First-principles data

DFT (r2SCAN) predicts that GeO2 [I-4m2] has a Fröhlich α (electrons) of 1.98, a stabilisation energy of the electron polaron of 137 meV, a polaron-renormalized electron effective mass of 0.75 m0, a valence-band Fröhlich constant of 6.60 and an average longitudinal optical (LO) phonon energy of 67 meV.